Formula; Space group; Theory; Result; measured
La2 O9 Zr3; P-3c1; r2SCAN; calculated E_g^dir 4.26 eV; -
As1 K1 Se2; Ama2; HSE06; calculated E_g^dir 2.60 eV; -
cubic PbTiO3; -; HSE06; "calculated E_g^dir 2.73 eV; theoretical density 8.34 g/cm^3; E_compound − E_competing phases 46 meV/atom"; PbTiO3 (P4mm): density = 7.9 g/cm³ (single crystal)
monoclinic N2O4; P21/c; HSE06; calculated E_g^dir 4.34 eV; -
Au4 O5 S1; P-4; HSE06; calculated E_g^dir 3.35 eV; -
B2 O12 Pb3 Ti3; P31m; HSE06; "calculated E_g^dir 4.05 eV; calculated SOC-corrected band gap 3.60 eV"; -
NbWO5(OH); P1; r2SCAN+rVV10; calculated E_g^dir 2.88 eV; -
I4 In2 Zn1; P2_1; HSE06; calculated E_g^dir 2.81 eV; -
rhombohedral Pb2ScTaO6; -; HSE06; calculated E_g^dir 4.08 eV; -
Cl6 O1 S1 W1; C2; HSE06; calculated E_g^dir 1.36 eV; -
O4 Se1 Ti1; P2_1/c; HSE06; "calculated E_g^dir 4.25 eV; theoretical density 4.03 g/cm^3; E_compound − E_competing phases 81 meV/atom"; -
Bi1 K1 Na1 Sb1 Se4; C2; HSE06; calculated E_g^dir 1.68 eV; -
InSeF; C2/m; HSE06; calculated E_g^dir 2.24 eV; -
Ge2BrCl3; Pc; HSE06; calculated E_g^dir 3.70 eV; -
Ge1 Na1 P1; P6_3mc; HSE06; calculated E_g^dir 1.98 eV; -
Ge1 K2 O9 Si3; P6_3/m; HSE06; calculated E_g^dir 6.64 eV; -